| Formula | Space group | Functional | Remark | E<sub>f</sub> [eV/atom] |
|---|---|---|---|---|
| rhombohedral Re3 S4 Sn1 Te4 | R3m, #160 | MACE-MPA-0 (machine-learned potential) | - | -0.3 |
| orthorhombic Al2 Cu1 Pd6 | Fmmm, #69 | LDA | doubtful: it includes the strain energy of another functional's geometry | -0.6 |
| rhombohedral Mg1 S1 Se1 Zn1 | R3m, #160 | r²SCAN | - | -1.2 |
| tetragonal As1 Np1 Te1 | P4/nmm, #129 | SevenNet-l3i5 (machine-learned potential) | - | -0.7 |